According to optB86b-vdW on r2SCAN geometries, Au migration by the vacancy mechanism in Ta2AlC (P63/mmc) (on Al's site, paired with a vacancy of Al) (remark: not checked against measurements; activation energies built on it missed their lab check) has a migration barrier within the (001) plane of 0.62 eV and an energy of the highest solute–vacancy exchange transition state above the lowest-energy solute–vacancy pair of 0.47 eV.
At the r²SCAN level, In migration by the vacancy mechanism in cubic Sc2O3 (Ia-3) (path: the lowest for long-range travel, on Sc's site, paired with a vacancy of Sc, charge -3) (remark: not checked against measurements) shows a barrier height for migration of 2.43 eV.
At the optB86b-vdW on r2SCAN geometries level, Cd migration by the interstitial mechanism in HfC (Fm-3m) (remark: not checked against measurements) shows a migration energy for three-dimensional diffusion of 2.96 eV, a transition-state solution energy of Cd, highest saddle, vs. elemental bulk Cd of 12.10 eV, a true interstitial energy above the ground-state configuration on a host lattice site of 1.70 eV and a diffusion barrier between interstitial sites, excluding paths that rest on a host atom's site of 1.26 eV.
According to PBEsol, diffusion of the Ir self-interstitial along the coincidence interface of IrAl(110) with O-terminated α-quartz SiO2(0001) (matched at 10:6 surface cells, rotated by 0°, SiO2 strained by 1.4% and -0.6%) (remark: the same calculation in r2SCAN missed its lab check; an idealized interface; metastable, as the host can rebuild around the defect) has a migration activation energy Ea,m parallel to [001] of 1.64 eV, a migration activation energy Ea,m parallel to [1-10] of 1.64 eV, an excess migration barrier over bulk for the easiest direction of 1.03 eV and a migration barrier in the easiest direction minus the bulk's, plus the segregation energy of -5.43 eV.
According to optB86b-vdW on r2SCAN geometries, Sn migration by the interstitial mechanism in Mo3Si (Pm-3n) (remark: not checked against measurements) has a migration energy for three-dimensional diffusion of 3.17 eV, a transition-state solution energy of Sn, highest saddle, vs. elemental bulk Sn of 10.42 eV, a true interstitial energy above the ground-state configuration on a host lattice site of 1.95 eV and a diffusion barrier between interstitial sites, excluding paths that rest on a host atom's site of 1.24 eV.
According to optB86b-vdW on r2SCAN geometries, Ir migration by the interstitial mechanism in TiC (Fm-3m) (remark: not checked against measurements) has a migration energy for three-dimensional diffusion of 1.51 eV and a transition-state solution energy of Ir, highest saddle, vs. elemental bulk Ir of 9.25 eV.
According to PBEsol, diffusion of a vacant O site along the (-101) twin boundary in HfO2 of monoclinic structure (defect charge state 0) (remark: the same calculation in r2SCAN missed its lab check; not relaxed in its magnetic state) has a migration activation energy Ea,m parallel to [010] of 2.08 eV, an excess migration barrier over bulk for the easiest direction of -0.31 eV and a migration barrier in the easiest direction minus the bulk's, plus the segregation energy of -0.47 eV.
According to PBEsol on r2SCAN geometries, vacancy-mediated migration of Pt in NbN (P-6m2) (occupying the N lattice site, associated with a missing N atom) (remark: not checked against measurements; activation energies built on it missed their lab check) has a migration barrier within the (001) plane of 3.41 eV, an upper bound on the migration barrier for three-dimensional diffusion of 4.15 eV and an energy of the highest solute–vacancy exchange transition state above the lowest-energy solute–vacancy pair of 1.29 eV.